{"compound": "a-HfO2", "system": "reaction Hf-O + H2O → Hf-OH + H-O of one molecule with one Hf-O bond, at one 2.2 Å bond picked as typical, with the attacked Hf bonded to 6 O, and the leaving O to 4 Hf at angles of 99°, 102° and 105° to the bond, with the molecule beside it, before it reacts", "method": "r2SCAN+rVV10", "remark": "a learned potential made the glass; other bonds change too", "distance from the attacked Hf to the leaving O [Å]": 2.20, "distance from the attacked Hf to the molecule's O [Å]": 4.05, "distance from the molecule's O to the transferred H [Å]": 1.02, "distance from the leaving O to the transferred H [Å]": 5.41}